Simulation summary

Formula; Space group; System; Method; Remark; Result
La2MgSiS6; R-3, No. 148; -; r2SCAN meta-GGA; -; Debye temperature from elastic constants 263.1 K
Zn3STe2; P3m1, No. 156; +1% uniaxial deformation along [1-100]; DFT (PBEsol); doubtful: the gap is so narrow that the bands may be inverted; electron effective mass m* 0.11 m_0
Pt2Pu2Ge; P4/mbm, No. 127; -; DFT (PBEsol); not the ground state; volume 20.4 A^3/atom
Al3NiLa3Ge2; P-62m, No. 189; -; PBEsol+DMFT; -; "max. long-lived d moment (PM state) 0.104 μB; maximum equal-time d-shell moment 1.023 μB; quasiparticle mass enhancement factor m*/mb 1.091"
GeTe3; P4/mmm; -; MACE-MPA-0 (machine-learned potential); -; min. optical phonon freq. at Γ (imag. as negative) -65.80 cm-1
AlO; Imm2, No. 44; in the GaO lattice; HSE12s; -; electron effective mass m* 0.75 m_0
Ti4MoSi3; Cmmm; -; DFT (PBEsol); -; formation energy from the elements -0.60 eV atom⁻¹
InV2Ge; P4/mmm, No. 123; -; PET-OMat-S (machine-learned potential); -; min. optical phonon freq. at Γ (imag. as negative) 107.3 cm-1
Al4V2Y; I4/mmm, No. 139; -; MACE-MPA-0 (machine-learned potential); -; min. optical phonon freq. at Γ (imag. as negative) 130.9 cm-1
BiAgSr2; Pm-3m, No. 221; -; PET-OMat-S (machine-learned potential); -; "speed of sound (shear waves, polycrystal) 1.498 km/s; Debye temperature from elastic constants 154.9 K"
PdCrP; P-62m, No. 189; 120° spin configuration; DFT-LDA; -; calculated bandgap energy 0.00 eV
InAl3Ga4As6Sb2; Cm, No. 8; -1.2% uniaxial deformation along [100]; HSE06 hybrid DFT; -; volume 24.9 A^3/atom